Simulation summary

| crystal | space group | system | theory | result |
|---|---|---|---|---|
| Sb₄Se₃ | R-3m, rhombohedral | at p = 2 GPa | rVV10 | lattice constant a 4.185 Å; lattice constant c 39.21 Å; density 6.063 g/cm³; mean distance to the nearest neighbour 2.896 Å; shortest distance from Sb to its first shell of neighbours 2.858 Å; longest distance from Sb to its first shell of neighbours 3.033 Å |
| Co₃LaPd₂ | Cmmm, orthorhombic | ε_[010] = -2%, uniaxial | r2SCAN | lattice constant a 5.562 Å; lattice constant b 8.576 Å; lattice constant c 4.090 Å; density 8.999 g/cm³; mean distance to the nearest neighbour 2.528 Å; shortest distance from Co to its first shell of neighbours 2.343 Å |
| CuRh₂Ti₃ | P4/mmm, tetragonal | - | r2SCAN | lattice constant a 3.068 Å; lattice constant c 9.284 Å; density 7.849 g/cm³; mean distance to the nearest neighbour 2.657 Å; mean distance from Cu to its 8 nearest neighbours 2.646 Å |
| CsRbNa2Ti2O6 | Amm2 | - | r2SCAN | lattice constant a 5.588 Å; lattice constant b 5.950 Å; lattice constant c 11.07 Å; density 4.116 g/cm³; mean distance to the nearest neighbour 2.110 Å; mean distance from Ti to its 5 nearest neighbours 1.923 Å |
| TiNbNi2Zn2 | P-3m1 | at 10 GPa | r2SCAN | lattice constant a 4.183 Å; lattice constant c 5.015 Å; density 8.499 g/cm³; mean distance to the nearest neighbour 2.446 Å; shortest distance from Zn to its first shell of neighbours 2.416 Å; longest distance from Zn to its first shell of neighbours 2.741 Å |
| Ag4AuSn | C2 | -1.2% uniaxial strain along [001] | r2SCAN | lattice constant a 8.958 Å; lattice constant b 5.085 Å; lattice constant c 5.586 Å; density 11.36 g/cm³; mean distance to the nearest neighbour 2.903 Å; shortest distance from Ag to its first shell of neighbours 2.902 Å |
| MgPdScSn | F-43m, cubic | - | r2SCAN | lattice constant a 6.763 Å; density 6.320 g/cm³; mean distance to the nearest neighbour 2.929 Å |
| Ge₅Si₃ | Pm, monoclinic | +2.4% equibiaxial strain in (001) | r2SCAN | lattice constant a 6.643 Å; lattice constant b 4.024 Å; lattice constant c 6.736 Å; density 4.126 g/cm³; mean distance to the nearest neighbour 2.417 Å; shortest distance from Si to its first shell of neighbours 2.396 Å |
| Cu₃Ir₂Pt | P-6m2, hexagonal | - | r2SCAN | lattice constant a 2.674 Å; lattice constant c 12.93 Å; density 15.98 g/cm³; mean distance to the nearest neighbour 2.642 Å; shortest distance from Pt to its first shell of neighbours 2.674 Å; longest distance from Pt to its first shell of neighbours 2.676 Å |
| Mg3Cu3S4Te2 | P3m1 | at 2 GPa | r2SCAN | lattice constant a 3.857 Å; lattice constant c 20.26 Å; density 4.116 g/cm³; mean distance to the nearest neighbour 2.367 Å; shortest distance from S to its first shell of neighbours 2.249 Å; longest distance from S to its first shell of neighbours 2.368 Å |
| YCuBC | P4/nmm | - | r2SCAN | lattice constant a 3.574 Å; lattice constant c 7.889 Å; density 5.776 g/cm³; mean distance to the nearest neighbour 1.890 Å |
| AlInPSb | P2₁/m, monoclinic | - | PBEsol | lattice constant a 3.667 Å; lattice constant b 4.956 Å; lattice constant c 9.739 Å; density 5.534 g/cm³; mean distance to the nearest neighbour 2.588 Å; β of the conventional cell 92.98 ° |